Compound; Space group; Case; Functional; Remark; E_vac − E_CBM [eV]
Sr3Zr2O7; I4/mmm; (110) surface, ending in half a plane of O over Sr3Zr2O3, from the bulk band edges; r2SCAN meta-GGA; -; 2.09
Hg5O4Cl2; Ibam; (130) surface, ending in Cl over HgO2, from the bulk band edges; r2SCAN meta-GGA; -; 5.96
(110) CdZnSe2 surface; I-42d; Se termination above CdZn, from the bulk band edges; r2SCAN+rVV10; -; 4.60
(10-12) CuAuGa2O4 surface; P-6m2; half a plane of O termination above AuO, from the bulk band edges; HSE06 hybrid DFT; -; 4.73
(100) half-Heusler TbNiSb surface; -; half a plane of Ni termination above TbSb, from the bulk band edges; r2SCAN meta-GGA; 4f levels left out; 3.33
(101) Ti2Mn2CoIrSi2 surface; P-4m2; 2 Mn termination above 2 Si, from the bulk band edges; r2SCAN meta-GGA; -; 3.29
cotunnite-type CaH2; Pnma; (001) surface, ending in H over Ca, from the bulk band edges; r2SCAN meta-GGA; -; 1.34
(100) MgB4 surface; Pnma; MgB termination above 2 B, from the bulk band edges; HSE06 hybrid DFT; -; 2.08
Ca3MgTe4; P4/mmm; (111) surface, ending in CaTe over MgTe, from the bulk band edges; HSE06 hybrid DFT; -; 2.73
Si2BAs; I-42d; (112) surface, ending in BAs over Si, from the bulk band edges; HSE06 hybrid DFT; -; 4.66
(0001) NaNbN2 surface; R-3m; half a plane of Na termination above N, from the bulk band edges; HSE06 hybrid DFT; The ionisation energy lies outside the usual range, so it may be wrong; -0.49
(100) PdGeSeS2 surface; C2/m; S termination above S and Pd, from the bulk band edges; r2SCAN+rVV10; -; 4.79